Simulation summary

compound & symmetry & case & functional & remark & ¹³C isotropic hyperfine parameter a$_{iso}$ [MHz] & ¹³C anisotropic hyperfine parameter b (A∥ = a + 2b) [MHz] & spin density integrated over the atom's Voronoi cell [electrons] \\
\hline
C & Fd-3m & Al on C's site next to B on C's site, charge +1, spin 1/2, about Cs symmetry, nucleus: C with 3 C at 1.50 Å and 1 Al at 1.84 Å, with the most spin & DD-PBE0 on HSE06 geometries & probably depends on the cell's size & 25.5 & 26.6 & 0.213 \\